DFT results

r2SCAN+rVV10 run on polar o-phase (Pca21) ZrO2 (001) film with 6 layers of metal ions and vacuum on both sides, [001] polar axis, NH groups replacing oxygen one for one, 2 per 27 Å² on each face, face polarity from the unrelaxed cut (remark: not checked against measurements; the film left that phase as it relaxed, and what it became depends on the search) finished: average bond distance in metal layer 1 counting from the positively polarised surface = 2.093 Å, average bond distance in metal layer 2 counting from the positively polarised surface = 2.160 Å, average bond distance in metal layer 3 counting from the positively polarised surface = 2.157 Å, average bond distance in metal layer 4 counting from the positively polarised surface = 2.157 Å, average bond distance in metal layer 5 counting from the positively polarised surface = 2.160 Å, average bond distance in metal layer 6 counting from the positively polarised surface = 2.093 Å
r2SCAN+rVV10 run on substrate-free HfO2 film 8 cation layers thick, cut parallel to the (112) plane of the tetragonal P42/nmc crystal, hkl for a 3.6 × 3.6 × 5.2 Å cell, ε_biax = +1.5%, bare (remark: not checked against measurements; it may have no barrier to the lower form; only metastable) finished: mean nearest-neighbor cation–anion distance in cation layer 1 from the face with higher E_vac = 2.030 Å, mean nearest-neighbor cation–anion distance in cation layer 2 from the face with higher E_vac = 2.093 Å, mean nearest-neighbor cation–anion distance in cation layer 3 from the face with higher E_vac = 2.159 Å, mean nearest-neighbor cation–anion distance in cation layer 4 from the face with higher E_vac = 2.134 Å, mean nearest-neighbor cation–anion distance in cation layer 5 from the face with higher E_vac = 2.104 Å, mean nearest-neighbor cation–anion distance in cation layer 6 from the face with higher E_vac = 2.109 Å
r2SCAN+rVV10 run on a free-standing (112) film of 10 cation layers cut from anatase (I41/amd) TiO2, bare (remark: not checked against measurements) finished: average bond length in cation layer 1 from the surface (averaged over both surfaces) = 1.855 Å, average bond length in cation layer 2 from the surface (averaged over both surfaces) = 1.938 Å, average bond length in cation layer 3 from the surface (averaged over both surfaces) = 1.944 Å, average bond length in cation layer 4 from the surface (averaged over both surfaces) = 1.944 Å, average bond length in cation layer 5 from the surface (averaged over both surfaces) = 1.945 Å
r2SCAN+rVV10 run on polar o-phase (Pca21) Hf0.5Zr0.5O2 (010) film with 6 layers of metal ions and vacuum on both sides, spontaneous polarization along c, Hf/Zr/Hf/Zr plane sequence, top and bottom surfaces each with 1 HF added per 27 Å² (remark: not checked against measurements) finished: average bond length in cation layer 1 from the surface (averaged over both surfaces) = 2.087 Å, average bond length in cation layer 2 from the surface (averaged over both surfaces) = 2.140 Å, average bond length in cation layer 3 from the surface (averaged over both surfaces) = 2.143 Å